We ran HSE06 on Hf3ZrW4Ag4 in I4mm, tetragonal (remark: doubtful: it includes the strain energy of another functional's geometry) and found that its E_form is 0.00 eV/atom. We ran HSE06 on V2WGe6 in C222, orthorhombic and found that its mean atomic volume is 14.5 Å³ per atom. We ran AM05 on a neutral Mg antisite on the Cu site in MgScNiCu in F-43m, cubic (32-atom supercell, elemental reference states) (remark: doubtful: it includes the strain energy of another functional's geometry) and found that its defect formation energy is 0.71 eV. When a neutral vacancy on the Zr sublattice (next to 3 Mg and 9 Zr) in Mg3Zr4 in P6_3/m, hexagonal (supercell of 28 atoms, under zirconium-rich conditions) is calculated with SG4, the defect formation energy is 2.56 eV. We ran HSE06 on Nb4VIr5 (101) in P4/mmm, tetragonal (11.2 Å thin film) (remark: doubtful: it includes the strain energy of another functional's geometry) and found that its surface energy γ is 2.92 J m-2. When Ni substituting for Cu (site 2 of 3) in Cu2O3 in Cmmm (1 in 12) is calculated with r2SCAN, the near-Fermi-level density of states (DOS, window half-width ≈ 0.4 eV) is 0.403 states/eV per atom, the spin polarisation near the Fermi level is -5.78 %, the total magnetization of the cell is 7.899 μ_B and the highest spin moment of any atom is 0.691 μ_B. When a neutral Ga antisite on the Ag site in AgGa6Sn in P4/mmm, tetragonal (supercell of 32 atoms) is calculated with PBEsol (remark: doubtful), the near-Fermi-level density of states (DOS, window half-width ≈ 0.4 eV) is 0.369 states/eV per atom. When Si2GeSn in R-3m, rhombohedral is calculated with r2SCAN, the unit-cell parameter a is 4.090 angstrom and the c-axis length is 40.21 angstrom. We ran PBEsol on Y5InSe4 (100) in I4/m, tetragonal (9.2 Å thin film) and found that its near-Fermi-level density of states (DOS, window half-width ≈ 0.2 eV) is 0.436 states/eV per atom. When a neutral vacancy on the O sublattice (site 1 of 3) in ZnO in R3m, rhombohedral (supercell of 24 atoms) is calculated with DSH, the calculated widest gap in the density of states around E_F is 3.201 eV and the calculated HOMO-LUMO energy gap ΔE_HL is 3.201 eV. As measured, undoped ZnO (hexagonal) has a band gap of 3.2 eV (300 K, direct). When the (100) surface of KBiO2 in C2/c (6.4 Å film) is calculated with r2SCAN, the EA is 2.47 eV. When a Fe-for-Si substitution in A15 Cr3Si (sublattice concentration 1/8) is calculated with PBEsol, the near-Fermi-level density of states (DOS, window half-width ≈ 0.4 eV) is 0.753 states/eV per atom, the spin polarisation near the Fermi level is -3.41 %, the total magnetization of the cell is 1.923 μ_B and the highest spin moment of any atom is 1.419 μ_B. We ran r2SCAN on a neutral vacancy on the W sublattice (site 2 of 2) in W2Mo3AlN6 in P3m1, trigonal (48-atom supercell, elemental reference states) and found that its defect formation energy is 1.31 eV. When a neutral vacancy on the Ga sublattice in InGa2Al5N8 in P-4m2, tetragonal (supercell of 32 atoms) is calculated with LDA, the total magnetization of the cell is 3 μ_B and the highest spin moment of any atom is 0.237 μ_B. We ran PBEsol on Sc4C2F in R-3m, rhombohedral and found that its E_form is -1.19 eV/atom. We ran r2SCAN on Ca2LaInS4 in P2/m and found that its average distance from S to its 6 nearest neighbors is 2.952 angstrom. We ran PBEsol on MnSn (10-10) in P6/mmm, hexagonal (16.9 Å thin film) and found that its net magnetic moment μ is 1.08 μB/atom. We ran HSE06 on CaZn (110) in Pm-3m, cubic (10.2 Å thin film) and found that its near-Fermi-level density of states (DOS, window half-width ≈ 0.2 eV) is 0.656 states/eV per atom. When RbK3Na2As2 in P3m1 is calculated with HISS, the calculated widest gap in the density of states around E_F is 0.961 eV and the calculated HOMO-LUMO energy gap ΔE_HL is 0.961 eV. We ran r2SCAN on a Mo-for-Nb substitution (site 1 of 2) in Nb3Ni5Sb5 in P1, triclinic (sublattice concentration 1/6) and found that its unit-cell parameter a is 5.932 angstrom, its unit-cell parameter b is 7.148 angstrom, its c-axis length is 7.195 angstrom, its average distance from the dopant site to its 4 nearest neighbors is 2.441 angstrom and its ΔV_atom/V_atom is -0.602 %. We ran SevenNet-l3i5 (machine-learned potential) on SrMgSn in Pnma, orthorhombic and found that its E_form is -0.57 eV/atom. When a Cu-for-Ru substitution (site 2 of 5) in Ru5Ni3 in P3m1, trigonal (with 20% copper) is calculated with r2SCAN-L (remark: doubtful: the cells may be in different spin or electronic states, so their differences needn't come from the stated change), the near-Fermi-level density of states (DOS, window half-width ≈ 0.4 eV) is 1.223 states/eV per atom. When a neutral Pt-on-Si antisite (site 1 of 3) in Y2PtNi3Si4 in P-4m2 (30-atom cell, from the pure elements) is calculated with HSE06 (remark: doubtful: it includes the strain energy of another functional's geometry), the defect formation energy is 0.85 eV. When a S-for-Br substitution (1-fold site) in Rb2TeBr6 in I4/m, tetragonal (sublattice concentration 1/24) is calculated with r2SCAN, the total magnetization of the cell is 1 μ_B and the highest spin moment of any atom is 0.205 μ_B.